Al(N(CH$_{3}$)$_{2}$)Cl$_{2}$(ads) on Ni$_{2}$Al$_{3}$(10-11) with outermost Al layer
functional: detailed balance with unit sticking on r²SCAN+rVV10//rev-vdW-DF2
remark: the same calculation in rev-vdW-DF2 missed its lab check on binding energies
log10(k$_{des}$/s⁻¹) at 200 °C: -13.3
log10(k$_{des}$/s⁻¹) at 300 °C: -7.8
log10(k$_{des}$/s⁻¹) at 400 °C: -4.0

AlClI$_{2}$ on the Al-terminated (100) surface of NiAl
functional: detailed balance with unit sticking on optB88-vdW//rev-vdW-DF2
remark: the same calculation in rev-vdW-DF2 missed its lab check on binding energies; some starts fell apart, so it may be short-lived
log10(k$_{des}$/s⁻¹) at 200 °C: -15.1
log10(k$_{des}$/s⁻¹) at 300 °C: -9.6
log10(k$_{des}$/s⁻¹) at 400 °C: -5.7

CH$_{3}$Cl on the Al-terminated (110) surface of D0₂₃ ZrAl$_{3}$
functional: detailed balance with unit sticking on optB88-vdW//rev-vdW-DF2
remark: the same calculation in rev-vdW-DF2 missed its lab check on binding energies
log10(k$_{des}$/s⁻¹) at 200 °C: 10.7
log10(k$_{des}$/s⁻¹) at 300 °C: 11.2
log10(k$_{des}$/s⁻¹) at 400 °C: 11.6

cyclo[CHCHCHCHCHCHCHCH]/η2-CuAl(001), Al/Cu termination, axes b < c < a
functional: detailed balance with unit sticking on rev-vdW-DF2
remark: this method missed its lab check on binding energies
log10(k$_{des}$/s⁻¹) at 200 °C: -8.2
log10(k$_{des}$/s⁻¹) at 300 °C: -3.7
log10(k$_{des}$/s⁻¹) at 400 °C: -0.5